Computed values

- HfZrO$_{4}$ (Cmmm), Re substitutional on Hf: DFT (r2SCAN) shortest Re–O bond length, q = 0 2.05 Å, Re displacement from the ideal lattice site, charge state 0 0.00 Å, shortest Re–O bond length, q = -1 2.06 Å, Re displacement from the ideal lattice site, charge state -1 0.00 Å, shortest Re–O bond length, q = -2 2.05 Å, Re displacement from the ideal lattice site, charge state -2 0.17 Å
- monoclinic ZrO$_{2}$, Tc substitutional on Zr, spin magnetic moments of 0 and 1 μB in charge states +3 and +2, respectively: DFT (r2SCAN) (remark: the host also self-traps holes; such energies were too low in their lab check) vertical valence-band-to-defect transition energy, initial charge +3 1.01 eV
- non-crystalline Ga$_{2}$O$_{3}$, Ga atom (with a share of the trapped electrons; neighbours O at 1.82, 1.90 and 2.01 Å; nearest metal Ga at 2.48 Å; 1.53 Å from the defect) at an O vacancy with one H 2.6 Å away (charge -1; as H on metal; the missing O was bonded to 4 Ga; the metals nearest to the vacant site are Ga at 1.5 Å, Ga at 1.8 Å, Ga at 2.3 Å, Ga at 2.3 Å and Ga at 3.3 Å): LAK ΔSCF on r2SCAN geometries (remark: not checked against measurements; a learned potential made the glass; metals trap two of the electrons; without the cell's charged background, about 0.2 eV higher per unit of positive charge) core-electron binding energy shift ΔCEBE of Ga 2p from the Ga mean in the defect-free film -0.96 eV
- amorphous Ga-Zn oxide (Ga:Zn = 5:1), O atom (bonded to 3 Ga at 1.80 to 2.05 Å), defect-free, quenched sample 8: LAK on r2SCAN geometries (remark: such values missed their lab check; a learned potential made the glass) ¹⁷O quadrupole coupling constant (C_Q) -4.07 MHz
- solid Fe(C7H3N2)(C5H5) (C7H3N2 has SMILES N#CC1=CC=CC1=C=[N-]), P21/m phase, molecular solid, 2 formula units in each primitive cell: r2SCAN-D4//rev-vdW-DF2 (remark: the same calculation in rev-vdW-DF2 missed its lab check on differences between like compounds; melting and decomposition are ignored; this method overstates metal-organics' vapor pressures, on average over tenfold) log10 of the 25 °C saturation vapor pressure in Pa -2.6, log10 of the 100 °C saturation vapor pressure in Pa 1.1, log10 of the 150 °C saturation vapor pressure in Pa 2.8, log10 of the 200 °C saturation vapor pressure in Pa 4.2, T$_{sub}$(P$_{vap}$ = 1 Torr) 402 K
- SiO$_{2}$(101) (α-cristobalite, 4.9 single silanols/nm²), reaction O-GaMe2* + AcOH → O-GaMe(OAc)* + CH4 (co-reactant's ligand exchange; following O-H* + GaMe3 → O-GaMe2* + CH4; the grafted Ga is bonded to one O and one OH of the surface), simulation box cross-sectional area: 1.63 nm2: transition-state theory on rev-vdW-DF2//r2SCAN+rVV10 (remark: r2SCAN+rVV10 missed its lab check on barriers) log10(k$_{f}$/s⁻¹) at 300 °C starting from the adsorbed pre-reaction complex 7.1, log10(k$_{f}$/s⁻¹) at 400 °C starting from the adsorbed pre-reaction complex 7.9
- Mo$_{2}$N deposited by thermal ALD (MoO$_{2}$Cl$_{2}$ pulse, then H$_{2}$ pulse, then NH$_{3}$ pulse) on Mo/N-terminated β-Mo$_{2}$N(001), doses: 10 Pa for 2 s then 100 Pa for 10 s then 100 Pa for 10 s, with 5 s purges: a mean-field microkinetic model on r2SCAN+rVV10//rev-vdW-DF2 (worse than guessing on published processes) (remark: this model missed its lab check; the model lacks some of a nitride's states, so a lack of growth may be false; saturation is unsure, as dense layers rebuild the surface; self-limited growth, off the film's composition; the amount may depend on the film's assumed reach; the cycles swing, perhaps falsely, and their mean is taken) net Mo growth per cycle at 400 °C 0.80 atoms/nm², net N growth per cycle at 400 °C 0.80 atoms/nm²
- α-Al2O3 (R-3c), C on O's site next to Zn on Al's site, charge -1, spin 1, about C1 symmetry, nucleus: O with 3 Al at 1.82 to 1.93 Å and 1 Zn at 1.96 Å, 2.88 Å from the atom with the most spin: hybrid DFT (HSE06) site-projected net spin of p character (PAW sphere) 0.027 electrons
- the reaction Pt(CH2CHCH2)2* → Pt(CH2CHCH2)* + CH2CHCH2* on Si-terminated PtSi(011) (axes b < a < c) precovered with 5.7 Cl per nm², 1.58 nm² cell: harmonic transition-state theory on RPBE//rev-vdW-DF2 (remark: the saddle is mainly another motion than the bond's breaking; may be too fast, as any rise to the separated fragments isn't counted) log10(reaction probability per collision from the gas) at 300 °C, site blocking by the layer ignored -26.7
- monoclinic HfO$_{2}$, Y substitutional on Hf next to a H interstitial, charge -1, spin 1/2, about C1 symmetry, nucleus: Hf with 7 O at 2.05 to 2.23 Å, 3.34 Å from the atom with the most spin: r2SCAN on HSE06 geometries (remark: this charge is never the stable one) ∫(ρ↑ − ρ↓) dV over the atom's Voronoi cell 0.035 electrons
- β-Si$_{3}$N$_{4}$(0001) with respective NH$_{2}$ and NH surface densities of 6.0 and 6.0 nm⁻², reaction N-InMe2* + N2H4 → N-InMe(NHNH2)* + CH4 (co-reactant's ligand exchange; following N-H* + InMe3 → N-InMe2* + CH4; the grafted In is bonded to one N and two NH2 of the surface), simulation box cross-sectional area: 1.50 nm2: r2SCAN+rVV10 TS bond length of the new H-C bond 1.62 Å, TS bond length of the new In-N bond 2.33 Å, TS bond length of the scissile N-H bond 1.16 Å, TS bond length of the scissile In-C bond 3.00 Å, lower limit of the transition-state imaginary vibrational frequency 495 cm^-1
- wurtzite BeO, Cr interstitial: DFT (r2SCAN) (remark: a lower state may be missing) unpaired-spin count for q = -4 2, on-site magnetic moment of Cr in the +4 charge state, integrated over the PAW sphere 1.82 μ_B, on-site magnetic moment of Cr in the +3 charge state, integrated over the PAW sphere 2.53 μ_B, on-site magnetic moment of Cr in the +2 charge state, integrated over the PAW sphere 1.66 μ_B, on-site magnetic moment of Cr in the +1 charge state, integrated over the PAW sphere 0.84 μ_B, on-site magnetic moment of Cr in the -2 charge state, integrated over the PAW sphere 1.98 μ_B
- nitrogen dangling bond with three Ga neighbours plus an added F atom, near the interface of Si$_{3}$N$_{4}$ grown on the polar faces of GaN, 1.0 Å deep in GaN, interface 2, N-face (000$\bar{1}$) GaN/Si$_{3}$N$_{4}$: hybrid DFT (HSE06) (remark: one site in one model) net spin moment, q = 0 0.00 μ_B, length of the shortest bond formed by the F atom, with N, charge state 0 1.447 Å, IAO partial charge on F (charge state 0) -0.21 e
- gaseous Sc(NH2)(OEt)2, name: amidodiethoxoscandium: ωB97M-V//ωB97X-D3(BJ) (remark: not checked against measurements) IP_vert 8.90 eV, AIE 8.22 eV, adiabatic electron affinity E$_{ea}$ 0.12 eV, negative-ion vertical detachment energy 0.32 eV
- pre-reactive complex for gas-phase ligand exchange between HfHI$_{3}$ and AlH$_{3}$ to form HfH$_{2}$I$_{2}$ and AlH$_{2}$I, singlet spin state: PW6B95-D3(BJ)//ωB97X-D3(BJ) (remark: not checked against measurements) enthalpy relative to the separated reactants at 298 K -179.2 kJ mol⁻¹
- decomposition of surface-bound Ir(CH$_{2}$CHCH$_{2}$)(CO)$_{3}$ to surface-bound Ir(CH$_{2}$CHCH)(CO)$_{3}$ and H on Ir(111) with 3.1 coadsorbed CH$_{2}$CHCH$_{2}$ per nm², slab area 1.61 × 10⁻¹⁴ cm² per cell: rev-vdW-DF2 (remark: this method missed its lab check on clean surfaces' barriers; the barrier may be far too high, as the path may not begin at the reactant's lowest pose) apparent activation barrier, referenced to the gas-phase reactant -2.26 eV